Nb2B(312) surface [#140] | DFT-r2SCAN | work function Φ 3.82 eV
HfZr2Ni2 [Pnnm], (010) surface, no spin | DFT-r2SCAN | work function Φ 3.06 eV
Zn4ScTe6(0001) surface [#164] | DFT-r2SCAN | work function Φ 6.31 eV
Pd5Pb3 [Pmmn], (011) surface | DFT-r2SCAN | work function Φ 4.34 eV
MgCoGa2 [I4/mmm], (110) surface | DFT-r2SCAN | work function Φ 3.84 eV
ZrTaOs2(331) surface [#225] | DFT-r2SCAN | work function Φ 3.81 eV
Pt5Si4 [I4/m], (301) surface | DFT-r2SCAN | work function Φ 4.87 eV
Fe2Pd7(2-1-11) surface [#162] | DFT-r2SCAN | work function Φ 4.91 eV